Simulation summary

* Ti6Ru6OsAl in R-3: r²SCAN density 9.22 g/cm3, formation energy with respect to competing phases 7 meV atom⁻¹, cohesive energy 6.39 eV per atom, total DOS at the Fermi energy 0.20 per eV per atom